tetragonal BaInRhSr2 (space group P4/mmm) | DFT-r2SCAN | per-atom electron population of the occupied In(5p) states 3.0 | barycentre of the filled part of the In 5p band referenced to the Fermi energy -1.40 eV
orthorhombic Au3Zn4 (space group Immm) | DFT-r2SCAN | per-atom electron population of the occupied Au(5d) states 9.8 | barycentre of the filled part of the Au 5d band referenced to the Fermi energy -5.24 eV | per-atom electron population of the occupied Zn(3d) states 10 | barycentre of the filled part of the Zn 3d band referenced to the Fermi energy -7.94 eV
cubic AlCuNbNi (space group F-43m) | DFT-r2SCAN | per-atom electron population of the occupied Al(3p) states 2.6 | barycentre of the filled part of the Al 3p band referenced to the Fermi energy -3.88 eV
rhombohedral CaCuGa2Pd4 (space group R-3m) | DFT-r2SCAN | per-atom electron population of the occupied Pd(4d) states 9.4 | barycentre of the filled part of the Pd 4d band referenced to the Fermi energy -3.28 eV | per-atom electron population of the occupied Cu(3d) states 9.8 | barycentre of the filled part of the Cu 3d band referenced to the Fermi energy -2.57 eV | per-atom electron population of the occupied Ga(4s) states 1.3 | barycentre of the filled part of the Ga 4s band referenced to the Fermi energy -6.91 eV
rhombohedral Bi2CaGa2 (space group R-3m) | r2SCAN+rVV10 | per-atom electron population of the occupied Ga(4s) states 1.2 | barycentre of the filled part of the Ga 4s band referenced to the Fermi energy -6.87 eV | per-atom electron population of the occupied Ga(4p) states 1.9 | per-atom electron population of the occupied Bi(6s) states 1.6 | barycentre of the filled part of the Bi 6s band referenced to the Fermi energy -11.52 eV | per-atom electron population of the occupied Bi(6p) states 3.8
monoclinic Ag7Au4Sb (space group C2/m) | DFT-r2SCAN | per-atom electron population of the occupied Ag(4d) states 9.9 | barycentre of the filled part of the Ag 4d band referenced to the Fermi energy -4.74 eV | per-atom electron population of the occupied Au(5d) states 9.8 | barycentre of the filled part of the Au 5d band referenced to the Fermi energy -4.37 eV | per-atom electron population of the occupied Sb(5s) states 1.8 | barycentre of the filled part of the Sb 5s band referenced to the Fermi energy -9.49 eV
LaPt2Ga2 (space group I4/mmm) | DFT-r2SCAN | per-atom electron population of the occupied La(5d) states 1.9 | barycentre of the filled part of the La 5d band referenced to the Fermi energy -2.73 eV | per-atom electron population of the occupied La(4f) states 0.2 | barycentre of the filled part of the La 4f band referenced to the Fermi energy -1.93 eV | per-atom electron population of the occupied Pt(5d) states 8.9 | barycentre of the filled part of the Pt 5d band referenced to the Fermi energy -3.59 eV
La2ZnIn (space group P4/mmm) | DFT-r2SCAN | per-atom electron population of the occupied La(5d) states 2.4 | barycentre of the filled part of the La 5d band referenced to the Fermi energy -1.57 eV | per-atom electron population of the occupied La(4f) states 0.1 | barycentre of the filled part of the La 4f band referenced to the Fermi energy -0.91 eV | per-atom electron population of the occupied Zn(3d) states 9.9 | barycentre of the filled part of the Zn 3d band referenced to the Fermi energy -7.14 eV